{"formula": "Hf1 I2 P2 Sn1", "sg": "Pm", "case": "under biaxial strain of -2% in the (100) plane", "xc": "PBE+D3(BJ)", "a-axis length [Å]": 6.194, "b lattice parameter [Å]": 3.797, "lattice parameter c [Å]": 6.884, "density ρ [g/cc]": 6.290, "average nearest-neighbour interatomic distance [Å]": 2.668, "shortest P–X distance (X in the first shell) [Å]": 2.535}
{"formula": "Al1 Ga4 In1 N6", "sg": "Cm", "case": "uniaxial strain ε = +2% along [100]", "xc": "LDA", "a-axis length [Å]": 12.05, "b lattice parameter [Å]": 3.183, "lattice parameter c [Å]": 7.578, "density ρ [g/cc]": 5.983, "average nearest-neighbour interatomic distance [Å]": 1.933, "shortest In–X distance (X in the first shell) [Å]": 2.088}